r²SCAN gives hexagonal EuMnOS in P6₃mc a volume of 18.8 Å³ per atom.
r²SCAN predicts that Sc5Ga2Bi in I4/mcm has a volume of 22.0 Å³ per atom.
r2SCAN+rVV10 predicts that Sr2CeI6 in C2/m has a volume of 44.0 Å³ per atom.
r²SCAN predicts that LaFe2Al3 in Cmcm has a volume of 18.0 Å³ per atom.